O71.43Ta28.57 glass, point defect Co_i, E_F = E_VBM, μ_Co = E(fcc Co) per atom, average over sites by r²SCAN (remark: the same calculation in HSE06 failed its lab check; a learned potential made the glass) -> formation energy (charge +4) -5.59 eV, formation energy (charge +3) -5.46 eV, formation energy (charge +2) -4.49 eV, formation energy (charge +1) -1.55 eV, formation energy (charge 0) 2.16 eV
Sm3Os2O10 [P-1], 189Os Mössbauer spectrum by r²SCAN -> quadrupole coupling (Os) -12.36 mm/s, field gradient Vzz (Os) -17.4 ×10²¹ V/m², field gradient's asymmetry (Os) 0.80
Ba7AuSb2O2 [I4/mmm] by r2SCAN+rVV10 -> field gradient Vzz (Au) 3.19 ×10²¹ V/m², field gradient's asymmetry (Au) 0.32, quadrupole coupling size (Au) 42.2 MHz, highest NQR line (Au) 21.5 MHz
interface between Cd(0001) and lithium niobate-structured LiTaO3(11−20) by r2SCAN+rVV10 (remark: this method failed a lab check: a work of adhesion's change between two substrates) -> work of separation 0.40 J/m², work of adhesion (at most twice the metal's surface energy) 0.40 J/m², contact angle 98 degrees